We ran HSE06 on a B–Al defect pair (BC–AlSi) in 3C-SiC in F4̄3m (3C polytype, charge -1, spin 1/2, about C3v symmetry, nucleus: Si with 4 C at 1.87 to 1.89 Å, 4.66 Å from the atom with the most spin, mean of 3 alike) (remark: the isotropic part lacks core polarization) and found that its isotropic ²⁹Si hyperfine coupling a is -5.01 MHz and its axial ²⁹Si hyperfine coupling b (A∥ = a + 2b) is -1.16 MHz.